rVV10 run on RhGaSe₃ in P2₁/m, #11 (remark: doubtful) finished: me* = 0.37 m_e
r²SCAN+D3(BJ)-ATM run on ZrS₂Br₂ in P1̄, #2, 2D sheet, 4 layers thick finished: me* = 3.34 m_e
vdW-DF-cx run on CsRbH2Br2Cl2 in C2 finished: me* = 0.37 m_e
DFT-r2SCAN run on Yb₄H₄Br₃Cl in I4mm, #107 finished: me* = 0.57 m_e
PBEsol+D3(BJ) run on In₂AlGa₂P₄As in Cm, #8 finished: me* = 0.09 m_e
AM05 run on In₃GaTeSeS₂ in Pm, #6 (remark: doubtful) finished: me* = 0.23 m_e
DFT-PBEsol run on Cd₂Mg₃HgZn₂S₈ in C2, #5 finished: me* = 0.18 m_e
HSE12s run on NaB₆C in Amm2, #38 finished: me* = 0.34 m_e
rVV10 run on BSe in R3m, #160, 2D sheet, 4 layers thick finished: me* = 0.32 m_e
DFT-PBEsol run on CsRbZn₂P₂ in P3̄m1, #164 finished: me* = 0.36 m_e
HSE06+D3 run on MgAl₂Se₄ in R3̄m, #166, 2D sheet, layer count 1 finished: me* = 0.18 m_e
MS-B86bl run on ScNbO₄ in C2/m, #12 finished: me* = 1.04 m_e
DFT-HSE06 run on AgCdHgAlS₄ in Ama2, #40 finished: me* = 0.21 m_e
DFT-r2SCAN run on ScGaAlP₃ in C222, #21 finished: me* = 0.55 m_e
DFT-PBEsol run on Hg₄TeSO₈ in P2, #3 finished: me* = 0.31 m_e
r²SCAN+D3(BJ) run on LaLu₃O₄Bi₄S₈ in I4mm, #107 finished: me* = 0.21 m_e